hydroxylated m-HfO2(-111) with 2.3 terminal and 2.3 bridging OH groups per nm², band of the Al-C stretch of CH3 bonded to Al (mixed with the skeletal bend at Al bonded to two C and two O; rock of CH3 bonded to Al; one mode per cell) at the reacting site after the step O-H* + AlMe3 → O-AlMe2* + CH4, computational cell 1.3 nm² in area by r2SCAN+rVV10 (remark: not checked against measurements; the product may have lower forms) -> infrared intensity (per cell, field normal to the surface) 1.7 km/mol
alpha-Al2O3, Au on the Al site, +1 charge state, S = 1/2, symmetry close to C1 by DD-PBE0 on HSE06 geometries -> net spin on all the Al atoms -0.01 electrons, net spin on all the Au atoms 0.42 electrons, net spin on all the O atoms 0.59 electrons
the reactant complex of the gas-phase abstraction Rh(EtCp)(CO)2 + O → Rh(cyclo[C(CHCH3)CHCHCHCH])(CO)2 + OH, triplet by PBE0-D3(BJ)//ωB97X-D3(BJ) (remark: not checked against measurements) -> enthalpy at 298 K relative to the separated reactants -59.4 kJ/mol
luzonite Ga0.75Al0.25As, Mo on the Al site, ordered compound, μi set to the pure elements by HSE (remark: a hybrid suits this metal reservoir poorly; not checked against measurements) -> formation energy with Fermi level in mid gap 3.05 eV, most stable charge with Fermi level in mid gap 1 e, formation energy with Fermi level at valence band top (charge +1) 2.21 eV, formation energy with Fermi level at valence band top (charge 0) 3.10 eV, formation energy with Fermi level at valence band top (charge -1) 4.45 eV
antipolar orthorhombic Pbca Hf0.5Zr0.5O2 with a cerium cation fraction of 12.5%, epitaxial constraint: polar phase (111), biaxial strain 0%, orientation of lowest energy for this phase, 1 SQS, Hf14Zr14Ce4O64 by GGA-PBEsol (remark: not checked against measurements) -> shortest edge of the pseudocubic cell 5.079 Å, middle edge of the pseudocubic cell 5.118 Å, longest edge of the pseudocubic cell 5.267 Å
substitutional Ti on Al sites at the NiAl(110)/TaN(0001) interface (WC-type TaN, Ta-terminated), interfacial solute density of one atom per 1.51 nm², 13:20 surface cells in coincidence at 16.1°, TaN side strained by 1.5% and -0.6% by r²SCAN (remark: this method missed its lab check; an idealized interface, with no sites tried inside the TaN; the host has moments that may be an artifact; the conductor would break within itself first) -> Rice-Wang change in the work of separation per solute atom (negative if embrittling) (solute on the NiAl fracture surface) -0.06 eV, change in the work of separation per area (solute on the NiAl fracture surface) -0.01 J/m²
IM2 in aqueous OH⁻/N(CH3)4⁺ cleavage of the Si–Ge bond of the SiGe model cluster Si(GeH3)3–GeH3, 3 further explicit waters, etchant at 1 mol/L, its parts already together, associative path; at this point: with the bond broken and a new group on the center by ωB97M-V/SMD//B3LYP-D4 -> intrinsic atomic orbital charge on the central Si 0.60 e, intrinsic atomic orbital charge on the leaving Ge -0.37 e, Si-O Wiberg bond order (new bond) 0.74
In-Zn-O in the amorphous phase (In:Zn at. ratio 5:1), In atom (bonded to 6 O at 2.06 to 2.61 Å), melt-quench model no. 5, without defects by LAK on r2SCAN geometries (remark: such values missed their lab check, which had only other elements; a learned potential made the glass) -> quadrupole coupling C_Q of ¹¹⁵In 333 MHz
interstitial O atom near the interface of Al2SiO5 with GaN(0001), 3.1 Å into the amorphous Al2SiO5 from interface 2, the N face, (000-1), of GaN against Al2SiO5, bonded to 1 Al + 1 O at charge +1, bonded to 1 Al + 1 Si at charge -2 by HSE (remark: one site in one model; the defect moves or rebonds away from this site) -> net spin moment (charge state -1) 1 μB, length of the O atom's shortest bond, to Si (charge state -1) 1.568 Å, intrinsic atomic orbital (IAO) charge of the O atom (charge state -1) -0.90 e, largest Hirshfeld spin of one atom, on O (charge state -1) 0.83 μB
gas-phase dissociative ionization e⁻ + MnCp(CO)(NH3) → Mn(CO)(NH3)⁺ + Cp + 2 e⁻ by B2GP-PLYP-D3(BJ)//ωB97X-D3(BJ) (remark: not checked against measurements; a ground state's spin is unsure; spin-contaminated) -> thermochemical threshold energy at 0 K 8.63 eV
GaN, complex formed by Fe on the Ga site and a Be interstitial, charge +1, spin 2, about Cs symmetry, nucleus: Ga with 4 N at 1.88 to 2.02 Å and 1 Be at 2.27 Å, 3.6 Å from the atom with the most spin, mean of 2 alike by HSE (remark: the isotropic part lacks core polarization) -> isotropic ⁶⁹Ga hyperfine coupling a 6.75 MHz, axial ⁶⁹Ga hyperfine coupling b (A∥ = a + 2b) 0.65 MHz
Ni2Si in Pnma, off-center O on Ni's site, the 4c Ni site whose nearest neighbor is Si at 2.29 Å by RPBE (remark: not checked against measurements) -> formation energy relative to that of O's most stable site (extreme Ni-rich limit, where a native defect costs no energy) 0.40 eV